1. FeCo2Ni2 (Cm): DFT-r2SCAN density of states within about 0.4 eV of the Fermi level 0.942 states/eV per atom, spin polarisation near the Fermi level -72.23 %, largest spin moment on one atom 2.809 μB
2. Au4MgSr2Ge3 (P-4m2): N12 density of states within about 0.4 eV of the Fermi level 0.417 states/eV per atom